DFT results

* Ca₃Mn₂Zn₂As₄ [C2/m]: PBE largest atomic spin magnetic moment 3.350 μ_B
* Zr₂NbCN₂ [Immm]: PBEsol formation enthalpy -1.46 eV per atom
* Ni₂CoPd [P-6m2]: rSCAN (remark: doubtful: it includes the strain energy of another functional's geometry) formation enthalpy 0.07 eV per atom
* β-MnO₂, +2% uniaxial strain along [001], other dimensions held: PBEsol magnetic moment 0.00 μB/atom
* Pb₉TiO₁₁ [P4], -1.5% biaxial strain in the (001) plane: PET-OMat-S+D3(BJ) (machine-learned potential) mean atomic volume 18.5 A^3/atom
* ordered WSe₁.₅Te₀.₅ [P3m1], -0.5% biaxial strain in the (0001) plane: optB88-vdW (remark: doubtful) average electron effective mass 0.50 m_e
* ordered W₀.₇₅Mo₀.₂₅SSe [P3m1], -2% biaxial strain in the (0001) plane: PBE+D3(BJ) cell parameter a 3.148 Å, unit-cell parameter c 25.05 Å, density 8.432 g/cm^3, mean NN distance 2.448 Å, minimum distance from S to its nearest neighbors 2.391 Å, d_max from S to its first coordination shell 2.407 Å
* BN [P6₃/mmc], +1% biaxial strain in the (0001) plane: rVV10 cell parameter a 2.541 Å, density 2.200 g/cm^3, mean NN distance 1.467 Å, minimum distance from B to its nearest neighbors 1.467 Å, d_max from B to its first coordination shell 1.467 Å, (0001) out-of-plane strain 0.167 %; vs experimental value: unstrained BN (hexagonal, P63/mmc): a = 2.509, c = 6.674 Å, density = 2.29 g/cm³ (specific gravity, displacement)
* In₃B₃P₄As₂ [Cm]: PBEsol (remark: doubtful: the gap is so narrow that the bands may be crossed or inverted) calculated energy gap 0.07 eV
* ZrGeSi₄O₁₂ [C2]: PBEsol (remark: doubtful) hole effective mass m_h* harmonically averaged over directions 2.507 m_e
* Fe₂Pt₂Ni₃ [I4/mmm]: WC calculated energy gap 0.00 eV
* BaHfSi₃O₉ [P-6c2], +0.8% biaxial strain in the (0001) plane: HSE06@PBE calculated energy gap 6.41 eV
* HfZrTiSe₆, atomically thin sheet, +0.75% biaxial strain in its plane: PBEsol E_vac − E_VBM 5.36 eV
* AlBN₂ [Amm2], at 6 GPa: HSE06@PBE calculated minimum vertical band gap 4.056 eV
* HfSnSSe₃ [P3m1], +1% biaxial strain in the (0001) plane: PBE+D3(BJ) average electron effective mass 0.39 m_e
* 3R-WS₂ [R3m], -2.25% biaxial strain in the (0001) plane, other dimensions held: PBE+D3(BJ) mean NN distance 2.393 Å, minimum distance from W to its nearest neighbors 2.392 Å, d_max from W to its first coordination shell 2.393 Å
* MgZn4S3Se2 [R3m], -0.8% biaxial strain in the (0001) plane: vdW-DF-cx hole effective mass m_h* harmonically averaged over directions 0.369 m_e, E(ε) − E(0) 0.958 meV per atom, direction-averaged in-plane stress σ_ip (positive for tension) -0.877 GPa
* Ru₂Ni₂Cu [C2/m], -0.8% biaxial strain in the (100) plane: PBEsol mean atomic volume 11.8 A^3/atom
* ScPb₂NbO₆ [Amm2], -1.5% biaxial strain in the (001) plane: r2SCAN (remark: doubtful) average electron effective mass 1.00 m_e
* RbOH [P2₁/m], +1.5% biaxial strain in the (010) plane: PBEsol (remark: doubtful) hole effective mass m_h* harmonically averaged over directions 1.894 m_e
* ZrAg [P4/mmm]: EAM (force field) bulk modulus B_0 117 GPa
* ordered Mg₀.₅Zn₀.₅O [R3m]: GLLB-SC calculated energy gap 3.86 eV; vs experimental value: Mg0.5Zn0.5O (alloy): band gap = 4.5 eV (film)
* ordered In₀.₂₅Ga₀.₂₅Al₀.₅P [R3m], -1.5% uniaxial strain along [0001]: LDA calculated energy gap 1.14 eV
* CuAu-ordered Ga₀.₅Al₀.₅N [P-4m2]: PBE mean atomic volume 11.2 A^3/atom
* Al4PAs3 [Pmm2]: PBEsol (remark: doubtful) ε_s 11.3
* ScTeCl, sheet: r2SCAN calculated minimum vertical band gap 2.416 eV
* Bi2S3 [R-3m]: PET-OMat-S+D3(BJ) (machine-learned potential) elastic constant C44 17.52 GPa, Poisson's ratio from the Hill-averaged bulk and shear moduli 0.273
* ordered BeZnS₁.₅Se₀.₅ [P3m1]: PET-MAD-S 1.6+D3(BJ) (machine-learned potential) formation enthalpy -1.04 eV per atom
* Cr₂SiO₄ [Fddd], -3% uniaxial strain along [001]: PBE d_max from Si to its first coordination shell 1.646 Å, avg. transverse strain ε_T 1.750 %
* AgBiO₂ [P4mm], at 3 GPa: PBEsol mean atomic volume 14.2 A^3/atom
* WGe₂SiO₈ [Immm], +2.4% biaxial strain in the (001) plane: PET-MAD-S 1.6 (machine-learned potential) E(ε) − E(0) 20.51 meV per atom, direction-averaged in-plane stress σ_ip (positive for tension) 13.47 GPa
* SbP₅As₆ [Cm]: LDA average DOS within approximately ±0.4 eV of the Fermi level 0.145 states/eV per atom